Simulation summary

[r2SCAN] amorphous-phase InGaZnO4, O atom (bonded to 2 Ga and 1 Zn; 3.04 Å from the defect) at an O vacancy (charge +2; the missing O was bonded to 1 In, 1 Ga and 1 Zn; nearest metals Ga at 2.1 Å, Zn at 2.1 Å, In at 2.5 Å, Ga at 3.0 Å and Zn at 3.4 Å) (remark: such values missed their lab check; a learned potential made the glass): ¹⁷O quadrupole coupling constant (C_Q) = 4.96 MHz, quadrupole asymmetry parameter η = 0.46